Calculated properties

SrPdP (space group I41md)
functional: r2SCAN
a-axis lattice constant: 4.245 Å
c-axis length: 14.43 Å

Ti2NiAu (space group P4mm)
functional: SevenNet-0 (machine-learned potential)
arithmetic mean of the Voigt and Reuss shear moduli: 24.43 GPa
Young's modulus (Voigt–Reuss–Hill average): 69.36 GPa
stiffness matrix element C11: 146.3 GPa
stiffness matrix element C12: 141.0 GPa
stiffness matrix element C13: 124.3 GPa
stiffness matrix element C33: 240.8 GPa

rhombohedral Pt3Ti2NiAl9 (space group R3)
functional: LAK
N(E) within ~0.4 eV of E_F: 0.444 states/eV per atom

(110) tetragonal LaScPd2 surface (space group P4/mmm), d_slab = 7.2 Å
functional: HSE06
WF: 3.0 eV

(100) orthorhombic BaMg2O3 surface (space group Immm), d_slab = 8.9 Å
functional: HSE06
theoretical min. direct gap: 3.570 eV

rhombohedral In8As7Sb (space group R3), neutral In vacancy (V_In) (site 4 of 4), relative to the pure elements, supercell of 32 atoms
functional: PET-OMAD-S+D3(BJ) (machine-learned potential)
defect formation enthalpy ΔH_f: 1.7 eV

ScPtAgIn, (110) film, about 12 Å thick, with Au for the outermost Ag
functional: PBEsol
remark: doubtful
N(E) within ~0.2 eV of E_F: 0.512 states/eV per atom

hexagonal ScTiSnN (space group P6_3mc)
functional: AM05
N(E) within ~0.4 eV of E_F: 0.517 states/eV per atom

rhombohedral Ti3Pd4 (space group R-3)
functional: HISS
N(E) within ~0.4 eV of E_F: 0.505 states/eV per atom

orthorhombic copper(I) telluride (space group Cmcm), two-dimensional (2D) nanosheet, thickness 1 layer
functional: r2SCAN+D3(BJ)
theoretical E_gap: 0.0 eV
observed: bulk Cu2Te (phase not stated): optical gap = 1.04 eV (optical)

MgPb2SnSe4 (space group C2/m), (010) surface, 6.3 Å film
functional: PBEsol
WF: 4.1 eV

Sc2Ni2Zn, (010) film, about 8 Å thick (on the ordered crystal's own axes), with Pt for the outermost Ni
functional: HSE06
N(E) within ~0.2 eV of E_F: 0.545 states/eV per atom
near-E_F spin polarization: 17.53 %
largest local magnetic moment (spin contribution): 0.339 Bohr magnetons